First-principles data

1. Cd1 Cu2 Ge1 Te4 [I-42m, #121]: HSE06 theoretical widest gap in the density of states around EF 0.751 eV, theoretical gap between the highest occupied and lowest unoccupied levels 0.751 eV
2. Y2GeMoO8 [I-4], La substituting for Y (site 2 of 2), 10% La: LDA theoretical widest gap in the density of states around EF 2.197 eV, theoretical gap between the highest occupied and lowest unoccupied levels 2.197 eV
3. cubic CaSiO3 perovskite, Ca-site Pd, 25% Pd-doped: revTPSS (remark: doubtful: the cells may differ in a second way, such as a distortion that only some of them made, so their differences needn't come from the stated change) theoretical widest gap in the density of states around EF 2.485 eV, theoretical gap between the highest occupied and lowest unoccupied levels 1.034 eV
4. Sr4IrO6 [R-3c]: HSE06 theoretical widest gap in the density of states around EF 2.349 eV, theoretical gap between the highest occupied and lowest unoccupied levels 1.106 eV, max. atomic spin moment ms 0.695 μB
5. Mn2 O3 Ra1 [C2/m, #12], neutral F interstitial defect, calculated in a cell of 36 atoms: PBEsol theoretical widest gap in the density of states around EF 0.511 eV, theoretical gap between the highest occupied and lowest unoccupied levels 0.511 eV
6. wurtzite MgSe, Mg-site Cr, 1 out of 24: DD-r2SCANH theoretical widest gap in the density of states around EF 3.213 eV, theoretical gap between the highest occupied and lowest unoccupied levels 3.213 eV, M_tot per cell 4 μB, max. atomic spin moment ms 3.760 μB; vs measured: undoped MgSe (zincblende, F-43m): band gap = 4.0 eV
7. K2CuVS4 [Fddd]: r2SCAN+rVV10 theoretical widest gap in the density of states around EF 1.427 eV, theoretical gap between the highest occupied and lowest unoccupied levels 1.427 eV
8. Ag1 O1 Se1 Y1 [R-3m, #166], Se-site Cl, 1 out of 8: r2SCANh (remark: doubtful) theoretical widest gap in the density of states around EF 0.559 eV, M_tot per cell 0.500 μB, max. atomic spin moment ms 0.051 μB